{"compound": "Ge2CSi3N8", "space_group": "Pm, monoclinic", "method": "PBEsol", "harmonic mean of the directional hole effective masses [m_e]": 1.169}
{"compound": "GaS", "space_group": "P63mc, hexagonal", "method": "PBE+D3(BJ)", "harmonic mean of the directional hole effective masses [m_e]": 0.404}
{"compound": "NbTaY2O8", "space_group": "Immm, orthorhombic", "method": "LDA", "harmonic mean of the directional hole effective masses [m_e]": 2.315}
{"compound": "PdKCsCl4", "space_group": "Imma, orthorhombic", "method": "PBEsol", "remark": "doubtful", "harmonic mean of the directional hole effective masses [m_e]": 4.188}